Relaxed structures from a DFT study of N on O's site near the interface of amorphous Al2O3 on amorphous InGaZn4O7

They can include metastable forms and reference structures, such as a clean host or a free molecule. Learned potentials proposed many of the starting structures, and made any amorphous part.

A periodic cell (Al104Ga22In22NO309Zn88, charge +5), relaxed in HSE06:
546
Lattice="11 11 0 -11 11 0 0 0 25.5228" pbc="T T T"
Al -7.364 12.354 0.035
Al 3.637 12.358 0.018
Zn 3.61 15.407 0.044
Zn 3.598 4.31 0.221
O -2.423 7.754 0.185
Zn 0.594 12.403 0.163
O -5.439 14.912 0.18
O 5.561 14.893 0.175
O -2.401 18.781 0.164
Zn 0.564 1.285 0.306
Al -0.268 15.632 0.343
Zn 2.273 17.996 0.349
Zn 2.222 6.984 0.433
Zn 5.112 8.642 0.388
Zn -5.901 8.653 0.374
Zn -0.445 18.933 0.417
Al -0.278 4.575 0.451
Zn -0.491 7.91 0.537
Ga -4.354 11.497 0.507
Ga 6.646 11.493 0.512
O -3.998 9.727 0.58
O 7.009 9.725 0.57
In -3.431 5.814 0.688
In -3.384 16.84 0.687
O 3.208 8.836 0.772
O -7.79 8.854 0.75
O -4.982 7.212 1.403
O 6.036 7.208 1.418
Zn -2.357 13.306 1.396
Zn 8.624 13.278 1.432
O 3.018 16.625 1.416
O 2.997 5.615 1.479
O -7.035 12.901 1.685
O 3.967 12.878 1.67
O -0.54 12.58 1.791
O -0.577 1.544 1.894
O -3.213 3.956 2.092
O 0.892 7.608 2.126
In -3.258 8.438 2.126
In 7.771 8.456 2.111
O -4.104 12.36 2.104
O 6.869 12.355 2.108
O -3.189 14.981 2.058
O -0.104 15.504 2.123
O 0.889 18.618 2.073
O -0.115 4.493 2.22
In -5.22 14.197 2.278
In 5.739 14.196 2.266
Zn -6.523 6.534 2.371
Zn 4.498 6.529 2.382
O -2.364 6.569 2.547
O -2.322 17.587 2.545
Zn 1.383 5.713 2.642
Zn -8.626 8.919 2.61
Zn 2.405 8.913 2.626
Zn 1.397 16.722 2.573
Zn -0.306 10.907 2.724
O -1.442 9.348 2.921
Zn 10.743 10.876 2.856
O -9.3 10.709 2.987
O 1.683 10.702 2.993
Ga -7.931 11.971 3.036
Ga 3.073 11.981 3.022
O -1.458 20.349 2.975
Zn 0.359 13.806 3.146
Zn 0.34 2.774 3.218
O -6.088 15.875 3.292
O 4.916 15.89 3.294
Zn -0.486 18.686 3.512
Zn -0.477 7.723 3.584
O -7.191 7.924 3.605
O 3.807 7.905 3.619
O -4.022 9.59 3.642
O 6.962 9.556 3.641
In -2.019 15.82 3.631
In -2.047 4.822 3.651
O 2.198 2.448 3.818
O -6.575 11.019 3.814
O 4.401 11.001 3.804
Zn -4.664 11.641 3.845
Zn 6.318 11.602 3.831
O 2.196 13.45 3.791
Zn 5.293 8.928 4.437
Zn -5.727 8.984 4.421
O -5.443 13.535 4.36
O 5.492 13.525 4.36
O 1.984 16.457 4.445
O 1.986 5.459 4.488
In 3.482 3.86 4.599
Ga -2.334 10.023 4.576
Ga 8.645 9.973 4.619
In 3.478 14.868 4.594
O -0.788 3.383 4.745
O -0.711 11.175 4.738
O -0.758 14.391 4.691
Zn -5.22 5.762 4.82
O 10.281 11.132 4.818
Zn -5.216 16.721 4.825
O 0.949 19.378 4.826
O 0.977 8.419 4.883
O -1.012 6.319 5.013
Zn 1.082 10.389 5.016
O -1.012 17.303 5.014
Zn 2.645 7.293 5.088
Zn 2.633 18.314 5.066
O -3.405 5.034 5.288
Zn -10.002 10.299 5.31
O 7.658 11.398 5.339
O -3.399 16.003 5.261
O -3.309 11.428 5.352
O -4.613 7.404 5.545
O 6.37 7.367 5.563
Zn -6.728 11.519 5.687
Zn 4.28 11.536 5.673
In 0.423 15.816 5.743
In 0.392 4.854 5.755
O -2.015 8.643 5.757
O -2.072 19.612 5.837
Ga -2.84 6.89 5.895
Zn -1.562 12.549 5.917
Zn 9.41 12.561 5.868
Ga -2.855 17.828 5.891
O 2.409 11.239 6.142
In 6.433 14.257 6.139
O -6.335 15.632 6.059
O 4.655 15.669 6.057
O 5.011 9.741 6.179
O -5.973 9.754 6.197
O -8.567 11.27 6.215
In -4.527 14.215 6.172
In -0.218 18.903 6.549
In -0.21 8.01 6.605
O 1.785 3.614 6.725
O 1.818 14.573 6.723
O 3.25 18.726 6.842
O 3.302 7.658 6.856
Zn -4.379 10.792 6.868
Zn 6.592 10.789 6.874
Zn 1.498 1.704 6.97
O -5.614 12.459 7.013
O 5.369 12.468 7.025
Zn 1.522 12.667 6.984
O 8.161 13.438 7.082
O -2.779 13.461 7.145
Zn -5.653 8.119 7.19
Zn 5.366 8.125 7.227
Zn 2.883 9.582 7.265
O 0.551 6.196 7.44
Zn -8.151 9.603 7.414
O 0.572 17.154 7.42
O 0.769 20.483 7.394
O -0.296 1.469 7.574
O -0.271 12.431 7.6
O -2.28 6.935 7.728
O 0.895 9.34 7.663
O -2.275 17.804 7.713
Zn 4.695 5.141 7.915
Zn 4.66 16.097 7.95
O -4.76 15.014 8.183
O 6.245 15.036 8.177
Zn 2.34 17.78 8.229
Zn 2.293 6.865 8.256
Zn -1.334 2.842 8.431
O -4.246 9.606 8.379
O 6.747 9.612 8.4
O 5.647 6.73 8.529
O -5.445 6.752 8.515
Zn -6.78 12.232 8.542
Ga 1.954 3.877 8.557
Zn 0.149 10.814 8.612
Zn 4.192 12.177 8.567
Zn -1.255 13.836 8.553
Ga 1.971 14.779 8.586
Zn 0.005 21.792 8.565
Zn -3.721 5.669 8.712
Zn 6.933 13.29 8.666
O 3.894 10.259 8.8
Zn -3.979 13.349 8.781
Zn -3.666 16.552 8.807
Zn -0.757 5.756 8.922
In 8.293 8.428 9.016
O -7.2 10.359 8.963
O 2.551 13.088 9.012
O -8.429 13.181 8.976
Zn -0.733 16.694 8.959
O 3.135 5.162 9.095
O 3.111 16.101 9.118
O -2.208 4.474 9.167
In -2.709 8.509 9.175
O -2.187 15.423 9.373
O 0.413 4.05 9.494
O 0.397 15.013 9.459
O 9.45 10.053 9.603
O -1.407 10.076 9.653
O -5.339 12.433 9.909
O 5.715 12.364 9.87
O 2.394 18.717 9.864
O 2.297 7.67 9.976
Zn -5.369 10.224 9.966
Zn 5.703 10.217 10.048
O 8.566 13.013 10.016
O -2.397 12.992 10.076
O -9.929 10.889 10.211
O 1.269 10.949 10.301
O -0.522 18.106 10.274
O -3.516 7.034 10.382
O -0.681 7.048 10.377
Zn 5.611 7.204 10.394
Zn -5.518 7.28 10.373
O -3.422 18.065 10.402
In 2.918 9.577 10.497
In -8.199 9.617 10.714
Ga -2.414 11.298 10.705
Ga 8.497 11.302 10.67
Ga -2.622 3.713 10.829
In -9.032 12.637 10.901
Zn 3.521 5.22 11.055
Ga 0.959 7.255 11.106
O 4.781 8.766 11.135
O -3.799 10.254 11.132
Ga -2.542 14.635 11.121
Ga 1.127 18.2 11.053
O -6.274 8.873 11.223
In 2.22 12.673 11.181
Zn 3.45 16.109 11.159
Zn -0.099 10.05 11.305
Ga 5.421 13.393 11.335
Ga -5.593 13.518 11.336
O -4.36 14.9 11.317
Zn -0.315 20.776 11.291
Zn 0.359 4.361 11.437
O 7.119 10.418 11.387
O 6.641 14.778 11.369
Zn 0.372 15.338 11.437
O 3.774 14.203 11.519
O 3.719 11.215 11.589
O -7.242 14.347 11.667
Zn -1.992 17.926 11.706
O -1.485 4.769 11.799
Zn -2.175 6.782 11.773
O -6.099 6.141 11.936
O -7.779 11.381 11.931
O -1.423 15.919 11.903
O 4.962 6.119 12.018
O 1.176 19.762 12.025
O 1.692 5.744 12.072
O 9.679 11.26 12.076
O 0.522 13.513 12.098
O 1.71 16.724 12.07
O 0.624 2.569 12.184
O 0.891 8.71 12.184
O -1.368 11.134 12.24
O -1.598 19.596 12.695
Zn -4.726 5.114 12.766
Zn -4.448 16.248 12.761
Zn -6.27 7.881 12.939
Zn 4.823 7.918 12.902
Zn -3.409 9.763 12.914
O -2.578 13.505 12.857
Ga -0.911 1.717 13.01
Zn 7.79 9.649 13.031
O -5.464 12.601 13.011
O -2.139 8.284 13.118
Ga -0.917 12.743 13.074
O -2.502 2.624 13.207
O 5.547 12.627 13.152
Al 4.077 11.524 13.256
Al -7.018 11.747 13.445
O -3.151 5.945 13.559
O 2.799 12.611 13.594
Zn -6.772 14.617 13.636
Zn -1.861 4.522 13.715
O 3.027 7.736 13.71
Zn -0.33 8.585 13.736
O -3.012 17.218 13.658
Zn 0.06 19.511 13.685
Al 2.092 6.246 13.771
Zn -1.303 16.325 13.85
Zn 4.155 14.152 13.93
O 3.048 18.591 13.896
O -4.716 8.528 14.038
Al 2.101 17.077 14.046
Zn 1.362 2.621 14.142
O 6.36 8.425 14.074
Ga -3.937 13.116 14.056
Ga 7.015 13.24 14.242
Zn 1.348 13.717 14.193
O 2.691 15.406 14.247
O 4.123 10.114 14.344
O -7.804 13.069 14.312
O -4.811 14.913 14.275
O -6.84 10.217 14.367
O 6.186 14.952 14.441
O 0.348 17.664 14.364
O 0.001 1.25 14.481
O -0.204 4.017 14.454
Al -3.285 7.441 14.535
O -3.9 10.955 14.465
O -0.394 14.835 14.469
O 2.992 4.969 14.632
O 0.675 6.856 14.578
Al 2.595 9.166 14.619
O 7.15 10.784 14.635
O -0.136 12.289 14.613
O 0.968 9.738 14.751
O 1.208 20.684 14.775
Al -8.147 9.038 14.897
Al -3.517 18.296 14.974
Al 5.751 9.796 15.248
Al -5.231 9.924 15.176
O -1.817 7.733 15.57
Al -10.747 10.94 15.558
Al 0.061 10.959 15.685
O 4.393 7.639 15.84
O -3.279 12.929 15.816
Al -4.826 5.066 15.9
O -4.294 6.752 15.917
O 7.771 12.893 15.93
O 4.174 13.768 15.893
Al -0.272 7.012 15.979
O 9.626 10.323 15.979
Al -4.7 15.503 15.978
O -4.494 17.258 16.044
O -2.126 18.69 16.002
Al 3.069 4.079 16.149
O -1.562 10.285 16.063
Al -3.065 11.179 16.052
Al 8.067 11.159 16.099
Al 3.049 15.22 16.133
O 4.482 16.414 16.06
O 2.092 17.024 16.086
O 1.528 3.191 16.247
Al -0.151 3.914 16.164
Al -0.23 14.704 16.175
Al 0.453 17.631 16.171
O 1.482 14.167 16.3
O -6.253 14.497 16.338
O -7.727 8.643 16.525
O 2.617 8.558 16.468
N 3.502 7.634 16.622
O -4.183 9.297 16.62
O 5.261 11.054 16.619
O -5.622 11.296 16.588
O 6.425 8.858 16.663
O -0.653 16.391 16.738
O -0.635 5.521 16.784
O -3.444 4.468 16.97
O -10.153 11.491 17.038
O -3.297 15.177 16.982
Al -1.282 19.85 16.99
Al -1.807 8.781 17.117
O 0.793 11.457 17.126
Al 4.749 12.702 17.116
O 0.397 19.18 17.061
O -0.029 8.239 17.222
Al -6.077 12.901 17.199
O -1.129 3.047 17.275
O -1.092 13.798 17.355
Al 3.607 17.275 17.41
Al 1.581 1.907 17.523
Al 7.947 13.733 17.51
Al -4.492 7.644 17.553
Al 1.569 12.903 17.578
Al -2.954 13.452 17.607
O 2.872 4.79 17.747
Al -2.201 5.548 17.665
Al 6.456 7.332 17.652
Al -2.179 16.361 17.659
O 7.661 10.92 17.815
Al 2.054 19.679 17.789
O -2.741 7.236 17.927
O -3.278 11.396 17.85
O -7.698 12.616 17.912
Al 6.028 10.157 18.017
Al -4.85 10.45 18.042
O 3.235 12.441 18.023
O 3.175 15.58 17.951
O 6.1 13.516 18.089
Al 3.499 6.323 18.243
O 5.213 6.248 18.33
O -5.74 6.534 18.318
Al 1.277 8.684 18.295
O -4.79 13.515 18.252
O -3.168 17.571 18.488
O 2.594 18.205 18.567
O 2.161 7.259 18.707
O -1.745 9.593 18.742
O -1.491 20.426 18.661
O -8.716 10.082 18.819
O 1.108 2.919 18.883
O -5.097 8.901 18.903
O 5.669 8.659 18.967
O 2.138 10.027 18.95
O 8.753 12.938 19.021
O 1.125 13.897 18.978
Al -0.807 3.077 19.118
O -1.83 4.671 19.201
Al 8.906 11.138 19.217
Al -0.733 14.095 19.204
O -1.654 15.654 19.207
Al 3.305 11.291 19.341
Al -7.626 11.393 19.255
O -2.214 13.06 19.296
Al 2.464 4.093 19.406
O 5.093 11.107 19.365
O -5.863 11.28 19.366
Al -2.065 11.295 19.355
Al 2.529 15.107 19.493
Al 5.717 14.118 19.695
Al -5.188 14.156 19.808
Al -5.728 6.009 20.023
Al -1.299 8.542 20.044
O 0.473 8.52 20.003
O 1.226 16.303 20.031
O -4.468 4.727 20.078
O 1.176 5.197 20.132
O 3.59 5.758 20.117
Al 5.363 5.939 20.097
O 3.961 14.094 20.136
O -7.034 14.23 20.073
O 0.798 19.437 20.107
Al -0.935 19.546 20.063
O 10.67 11.283 20.193
O -4.414 15.712 20.168
Al -2.723 16.639 20.208
Al 2.134 17.963 20.286
Al 2.062 6.855 20.445
Al -9.796 10.192 20.37
O -0.37 11.352 20.353
Al -2.799 5.403 20.473
O -2.083 7.053 20.454
Al -5.922 8.703 20.512
Al 1.061 10.219 20.528
O 7.747 10.774 20.55
O -1.687 18.076 20.457
Al 4.949 8.647 20.59
O -3.262 10.88 20.624
O 3.672 16.611 20.6
O -8.561 11.507 20.756
O -0.422 3.003 20.925
O -7.641 8.356 20.937
Al 6.116 11.348 20.915
O 2.412 11.423 20.861
O 3.217 8.298 21.017
Al -4.887 11.442 21.002
O -0.402 14.107 21.029
O -5.082 7.233 21.134
O 5.95 13.091 21.112
O 5.824 7.197 21.211
O -5.141 13.163 21.231
Al 0.645 15.453 21.441
Al 0.68 4.245 21.507
O -5.706 10.018 21.642
O -1.423 20.227 21.643
Al -0.236 1.373 21.67
O -1.533 9.171 21.679
O 5.261 9.97 21.662
Al -0.253 12.519 21.758
Al 4.299 13.632 21.868
Al -6.834 13.732 21.883
O 2.242 14.789 22.037
O 2.361 3.769 22.114
O -2.557 16.607 22.056
O 1.882 17.641 22.094
O -2.421 5.479 22.185
O 1.906 6.504 22.192
Al -1.988 7.303 22.24
Al 8.412 10.469 22.215
Al -1.933 18.355 22.198
O -10.088 10.21 22.315
Al -2.579 10.531 22.274
O 0.923 10.05 22.396
O 9.234 12.124 22.494
Al 3.346 16.347 22.485
Al 2.353 11.335 22.64
Al -8.649 11.382 22.568
O -1.76 12.168 22.588
Al -7.983 8.08 22.708
Al 3.309 5.318 22.817
Al 2.989 8.081 22.806
O 3.996 12.136 22.77
O -7.049 12.195 22.755
O 4.774 15.083 22.809
O -6.242 15.179 22.828
O 1.072 1.709 22.919
O 6.828 11.323 22.943
O 7.651 8.002 22.981
O -4.18 11.376 22.977
O 1.09 12.638 22.983
O -0.154 15.88 22.975
O -0.079 4.65 23.069
O -6.751 6.844 23.115
Al -5.017 7.24 23.096
Al 6.009 7.259 23.114
O -3.36 7.902 23.071
O 4.232 6.839 23.184
O -0.51 7.451 23.209
O -0.515 18.544 23.256
Al -0.387 9.28 23.421
O -7.751 9.877 23.435
Al -5.948 10.564 23.39
Al 5.07 10.559 23.397
O -3.409 14.442 23.409
O 7.609 14.358 23.429
Al -1.981 15.628 23.362
Al -0.363 20.36 23.36
Al -1.927 4.465 23.489
O 3.25 9.835 23.498
Al 7.912 12.625 23.554
Al -3.12 12.718 23.561
Al 0.87 17.399 23.641
Al 0.832 6.332 23.733
Al 1.695 14.324 23.775
Al 1.619 3.269 23.88
O -2.035 9.941 23.917
O 8.976 9.98 23.889
Al 6.083 15.215 24.016
Al -4.91 15.269 24.031
O -5.249 8.893 24.075
O 5.755 8.876 24.089
O 2.343 16.126 24.071
O 2.264 5.085 24.239
O -4.451 5.879 24.211
O 1.938 7.837 24.231
O -4.428 16.932 24.227
O 1.978 18.892 24.175
Al -3.295 8.884 24.59
Al 7.733 8.91 24.564
O 3.065 13.756 24.738
O -7.931 13.759 24.756
Al -8.855 9.588 24.978
Al 2.116 9.569 25.028
O 0.303 9.493 25.11
O -5.948 11.409 25.076
O 5.059 11.404 25.077
O 0.445 14.225 25.094
O -1.882 15.774 25.136
O 0.328 20.569 25.054
O 0.438 3.138 25.244
O -1.886 4.683 25.228
O 8.026 12.444 25.273
O -3.005 12.489 25.268
O 2.183 11.334 25.45
O 0.392 17.19 25.404
O 0.317 6.155 25.471
O -8.808 11.341 25.463
